Task: estimate the r2SCAN+rVV10 result for hexagonal Ta₃AlC₂ (0001) on top of cubic Ge (111) (remark: this method failed a lab check: work of separation).
Answer: work of separation 3.20 J/m²

Task: estimate the HSE06 with spin–orbit coupling result for the interface of InₓAl₁₋ₓAs (x = 0.625) with InAs₁₋ₓPₓ (x = 0.5625), coherently strained to (001)-oriented In₀.₈₁₂₅Al₀.₁₈₇₅As.
Answer: electron barrier from the first layer into the second -0.231 eV, hole barrier from the first layer into the second 0.061 eV, theoretical first layer's gap 0.997 eV and theoretical second layer's gap 0.826 eV

Q: What does r2SCAN+rVV10 with HSE06 band edges give for the MoSTe/SnS₂ vdW heterojunction (remark: unreliable, as it has next to no gap; this method failed a lab check: barrier for holes)?
A: The hole barrier from the lower sheet into the upper is -2.044 eV.

Task: estimate the r2SCAN with HSE06 band edges result for crystalline Cr on amorphous Al2O3 with 7 O/nm² between them (remark: a learned potential made the glass; doubtful).
Answer: hole barrier 2.841 eV

Task: estimate the r2SCAN+rVV10 result for cubic TiNiSn (100) on top of monoclinic Ga₂O₃ (100).
Answer: work of separation 0.88 J/m², shortest distance across 2.30 Å and interface dipole 0.07 eV

Task: estimate the r2SCAN+rVV10 with HSE06 band edges result for monoclinic MoO₂ (010)/SiO₂ (101) (I4̄2d) (remark: this method failed a lab check: a barrier's change between two metals on one substrate).
Answer: electron barrier 3.54 eV and hole barrier 4.28 eV

Q: What does r2SCAN+rVV10 with HSE06 band edges give for cubic ScAl₃ (110)/tetragonal Th₂N₂Te (103) (remark: this method failed a lab check: a barrier's change between two metals on one substrate)?
A: The electron barrier is 0.54 eV and the hole barrier is 1.50 eV.

Q: What does r2SCAN+rVV10 give for hexagonal Ta₂AlC (0001) on top of cubic GaSb (110)?
A: The shortest distance across is 2.60 Å and the interface dipole is 0.99 eV.

Q: What does r2SCAN+rVV10 with HSE06 band edges give for tetragonal PbTiO₃ (100) with a rhombohedral SbI₃ (011̄2) overlayer?
A: The valence offset (film less substrate) is -0.13 eV and the conduction offset (film less substrate) is -0.80 eV.

Q: What does r2SCAN+rVV10 give for hexagonal Ho (0001) on top of cubic SrSe (100) (remark: this method failed a lab check: work of separation)?
A: The work of separation is 0.87 J/m².

Task: estimate the a dielectric-dependent hybrid with spin–orbit coupling result for the interface of β-(AlₓGa₁₋ₓ)₂O₃ (x = 0.125) with β-Al₀.₂₅In₀.₂₅Ga₁.₅O₃, coherently strained to (010)-oriented β-Al₁.₅In₀.₅O₃.
Answer: electron barrier from the first layer into the second -0.245 eV, theoretical first layer's gap 5.269 eV and theoretical second layer's gap 5.005 eV

Q: What does HSE06 with spin–orbit coupling give for In0.3125Al0.6875As/In0.75Al0.25As0.75P0.25 on InP(110)?
A: The electron barrier from the first layer into the second is -0.378 eV, the hole barrier from the first layer into the second is -0.128 eV, the theoretical first layer's gap is 1.633 eV and the theoretical second layer's gap is 1.126 eV.